Simulation summary

## K4V2O7 [C2/m], Se substituting for O (site 1 of 3), 3.57% Se
hybrid DFT (HSE06) results
lattice parameter a: 10.45 Å
unit cell dimension b: 6.294 Å
unit-cell parameter c: 7.436 Å
⟨d⟩ from the doped site to its 2 NNs: 2.400 Å
ΔV_atom/V_atom: 4.497 %

## inverse perovskite InSc3N, lead at the indium position, 1 in 7
DFT (PBEsol) results
density of electronic states g(E) within roughly 0.4 eV on either side of the Fermi level: 0.478 states/eV per atom